We ran DD-PBE0 on HSE06 geometries on substitutional Rh on the Si site in 4H-silicon carbide (4H polytype, charge -1, spin 1, on the hexagonal site of Si, about Cs symmetry, nucleus: Rh with 4 C at 2.01 to 2.08 Å, part of the defect and with the most spin) (remark: the ground state is unsure) and found that its net spin on the atom (in its Voronoi cell) is 0.861 electrons.

We ran r2SCAN on HSE06 geometries on Br on O's site in monoclinic HfO2 [P21/c] (charge 0, spin 1/2, on the O site with 3 Hf at a mean 2.08 Å, about C1 symmetry, nucleus: Hf with 7 O at 2.04 to 2.23 Å, 3.24 Å from the atom with the most spin) and found that its net spin on the atom (in its Voronoi cell) is 0.038 electrons.

When the complex formed by substitutional F on the O site and substitutional Ti on the Hf site in hafnon (hafnium silicate) (charge 0, spin 1/2, about Cs symmetry, nucleus: F with 1 Si at 1.65 Å and 1 Hf at 2.23 Å, part of the defect, 2.77 Å from the atom with the most spin) is calculated with PBEsol on HSE06 geometries, the net spin on the atom (in its Voronoi cell) is 0.023 electrons.